bare W(110), reaction Hf(OtBu)4 → C16H35HfO4* + H* (by C-H scission; Hf(OtBu)4 = tetrakis(tert-butoxo)hafnium) at a full inhibitor layer of 3-hexyne (bound by hexyne → C6H9* + ½ H2; 3.4 per nm²), less one molecule per cell,, 1.48 nm² cell; r²SCAN+rVV10 (remark: not checked against measurements; an unconfirmed saddle); transition-state energy (relative to the separated reactants): 0.01 eV; activation barrier (from the adsorbed state): 1.08 eV; shift of the transition-state energy by the inhibitor (inhibited less uninhibited surface, each at its best site): 2.92 eV
AlN(0001) fully covered by NH2 and NH3 in a 3:1 ratio, one per top Al site, reaction Ru(acac)2(CO)2 → Ru(acac)2(CO)* + CO (Ru(acac)2(CO)2 = bis(acetylacetonato)dicarbonylruthenium), lateral cell area: 1.00 nm²; r²SCAN+rVV10 (remark: this method missed its lab check on barriers; the polar slab has an unscreened field); transition-state energy (relative to the separated reactants): 1.36 eV